low-density amorphous InGaZnO4 (5.24 g/cm³), O atom (bonded to 2 In and 2 Zn; to 1 In and 2 Zn without the defect; 3.11 Å from the defect) at an O vacancy (charge 0; the missing O was bonded to 3 In and 1 Zn; nearest metals In at 1.5 Å, In at 2.0 Å, Zn at 2.8 Å, In at 2.8 Å and In at 3.3 Å); r2SCAN meta-GGA (remark: such values missed their lab check; a learned potential made the glass); quadrupole coupling C_Q of ¹⁷O 1.18 MHz; field-gradient asymmetry η 0.32